DFT results

| compound | case | theory | remark | result |
|---|---|---|---|---|
| H-transfer step from adsorbed CH3NHCH to the Mo(110) surface, CH3NHCH* → CH3NHC* + H* | - | harmonic transition-state theory on optB88-vdW//rev-vdW-DF2 | the same calculation in rev-vdW-DF2 missed its lab check on barriers | log10 of the forward rate constant in s⁻¹ at 200 °C 10.2; log10 of the forward rate constant in s⁻¹ at 300 °C 10.8; log10 of the forward rate constant in s⁻¹ at 400 °C 11.2; log₁₀(k_−1/s⁻¹), reverse step, per site with θ = 1 for each reacting adsorbate, T = 300 °C 5.2 |
| the reaction CH3CC* → CH2CC* + H* on Ru(10-11) | - | rev-vdW-DF2 | this method missed its lab check | ETS − EIS, with the adsorbed reactant as initial state 0.67 eV |
| polar orthorhombic (Pca21) Hf0.5Zr0.5O2 with Y on 6.25% of the cation sites and Ta on 6.25% of the cation sites | (001) growth plane, +2% biaxial strain, disorder represented by a single quasi-random Hf14Zr14Y2Ta2O64 supercell | r2SCAN+rVV10 | - | volume per cation site 34.63 Å^3; mean displacement of the anions along the polar axis from the cubic fluorite positions 0.259 Å; (σxx + σyy)/2 with z along the plane normal, tensile positive 8.0 GPa |
| gas-phase reaction GaI3 + H2S → GaI2(SH) + HI | - | PBE0-D3(BJ) | - | imaginary frequency of the transition state (absolute value) 180 1/cm; d(S-H) of the breaking bond in the transition state 1.975 Å; d(Ga-I) of the breaking bond in the transition state 2.945 Å; internuclear distance of the partially formed I-H bond in the activated complex 1.731 Å; internuclear distance of the partially formed Ga-S bond in the activated complex 2.275 Å |
| the gas-phase reaction Ru(chd)(CO)2 + SiH3OH → RuH(OSiH3)(chd)(CO)2 | second reactant: a molecular model of a lone silanol, in its smallest model; surface modeled: silica; chd: 1,3-cyclohexadiene | ωB97X-D3(BJ) | - | ΔS‡(298 K, 1 bar) relative to separated reactants on the singlet surface -180.0 J/(mol K); ΔE_ZPE (singlet TS minus separated reactants) -5.4 kJ mol⁻¹ |
| cluster of 2 Cu atoms on adsorbate-free Si(100) in the p(2×2) buckled-dimer reconstruction | lowest total energy among the structures sampled, no cluster-surface reaction | PBEsol | the same calculation in r2SCAN+rVV10 missed its lab check; may include a change of the surface itself; an atom lies within the surface | per-atom dissociation energy of the supported cluster into isolated adatoms 0.09 eV; binding energy of one atom to the rest of the adsorbed cluster, relative to an isolated adatom (positive if bound) 0.18 eV; energy per atom relative to the bulk metal 0.68 eV; mean adsorption energy per atom relative to free atoms (positive = exothermic) 3.40 eV |
| a-SiO2 with OH:Si = 1:6 (Si36O75H6 cell) | reaction Si-O + HF → Si-F + H-O of one molecule with one Si-O bond, scissile bond of 1.62 Å chosen to give a low-energy product, attacked Si center 4-fold coordinated by O, departing O 2-fold by Si with a bond angle of 138° | r2SCAN on r2SCAN+rVV10 geometries | barely checked against measurements; the glass is a bond-switching model; probably about 0.2 eV too low, to judge by coupled cluster on molecules | relative TS energy ΔETS (w.r.t. the gas-phase reactant and guest-free glass) 0.92 eV; Ea (from the molecule's lowest state next to the bond) 1.34 eV |
| monoclinic HfO2 | La_Hf–H_i center, charge +1, spin 1/2, about C1 symmetry, nucleus: Hf with 7 O at 2.03 to 2.23 Å, 3.1 Å from the atom with the most spin | r2SCAN on HSE06 geometries | the isotropic part lacks core polarization | A_iso(¹⁷⁷Hf) -7.90 MHz; axial hyperfine constant b of hafnium-177 with A∥ = a + 2b -0.36 MHz |